First-principles data

r2SCAN meta-GGA run on BaCu3O4 [Cmmm, no. 65] finished: m*_DOS (electrons) = 6.0 m_0, conduction band effective density of states N_c at 300 K = 3.7e+20 cm^-3, energy separation to the next conduction band of the same spin = 0.04 eV, effective mass of holes = 1.1 m_0, density of states effective mass of holes = 3.8 m_0, VB effective density of states at 300 K = 1.9e+20 cm^-3
r2SCAN meta-GGA run on RhPTe [Pca21, no. 29] finished: m*_DOS (electrons) = 1.6 m_0, conduction band effective density of states N_c at 300 K = 5e+19 cm^-3, gap to the next-higher conduction band = 0.12 eV, effective mass of holes = 0.36 m_0, density of states effective mass of holes = 0.96 m_0, VB effective density of states at 300 K = 2.4e+19 cm^-3
r²SCAN+rVV10 run on C13H16O3 [P21] finished: m*_DOS (electrons) = 4.9 m_0, conduction band effective density of states N_c at 300 K = 2.7e+20 cm^-3, gap to the next-higher conduction band = 0.12 eV, effective mass of holes = 15 m_0, density of states effective mass of holes = 9.1 m_0, VB effective density of states at 300 K = 6.9e+20 cm^-3
r2SCAN meta-GGA run on SmPaGe2O8 [I-4m2] finished: m*_DOS (electrons) = 29 m_0, conduction band effective density of states N_c at 300 K = 4e+21 cm^-3, gap to the next-higher conduction band = 0.01 eV, effective mass of holes = 1.5 m_0, density of states effective mass of holes = 7.5 m_0, VB effective density of states at 300 K = 5.1e+20 cm^-3